B2 YMg [Pm-3m] | PBEsol | electronic density of states near the Fermi level (within about 0.2 eV) 1.238 states/eV per atom | mean carrier speed at the Fermi energy 2.926 10⁵ m/s
EuIn2As2 [P6_3/mmc, No. 194], +2% uniaxial strain along [1-100] | PBE+D3(BJ)+U | highest spin moment of any atom 6.729 Bohr magnetons
PdCoGaAl [P4mm] | PBE | electronic density of states near the Fermi level (within about 0.2 eV) 0.442 states/eV per atom | mean carrier speed at the Fermi energy 5.405 10⁵ m/s | near-EF spin polarization 13.48 % | highest spin moment of any atom 0.501 Bohr magnetons
TiMoS3Se [P3m1, No. 156], +1.5% biaxial strain in the (0001) plane, other dimensions held | GFN1-xTB (tight binding) (remark: doubtful: it relaxed to a cell whose proportions differ from the given one's by over 8%) | electronic density of states near the Fermi level (within about 0.4 eV) 0.524 states/eV per atom | elastic strain energy 4.316 meV/atom | direction-averaged in-plane stress σip (positive for tension) 2.443 GPa
In2GaAlO6 [R3, No. 146] | PBE (remark: doubtful: it includes the strain energy of another functional's geometry) | ΔHf -1.89 eV per atom
2H-InAs | r²SCAN | G_VRH 28.30 GPa | Young's modulus (Voigt–Reuss–Hill average) 72.92 GPa | elastic tensor component C11 98.65 GPa | elastic tensor component C12 42.14 GPa | elastic tensor component C13 30.12 GPa | elastic tensor component C33 114.6 GPa; vs experiment: InAs (F-43m): shear modulus = 28 GPa, Young's modulus = 74 GPa
SnGeSiSe6 [Cc, No. 9] | r²SCAN | atomic volume 28.6 Å^3/atom
SrCd2Ge2 [I4/mmm, No. 139] | r2SCAN+rVV10 (remark: doubtful: it includes the strain energy of another functional's geometry) | ΔHf -0.37 eV per atom